Calculated properties

With r2SCAN meta-GGA, we obtain for an O atom (bonded to 1 In, 1 Ga and 2 Zn; 2.80 Å from the defect) at an O vacancy holding two H (charge +2; as one H on metal and a hydroxyl; the missing O was bonded to 3 In and 1 Zn; nearest metals In at 2.0 Å, In at 2.3 Å, In at 2.4 Å, Zn at 2.4 Å and Zn at 3.0 Å) in amorphous InGaZnO4 (remark: not checked against measurements; a learned potential made the glass; without the cell's charged background, about 0.2 eV higher per unit of positive charge; with the core hole its sign may differ) an O 1s binding energy shift in the initial-state approximation, relative to the O mean in the pristine film of -0.08 eV and an initial-state O 1s core-level shift (CLS) from the same atom's binding energy in the pristine structure of 0.14 eV.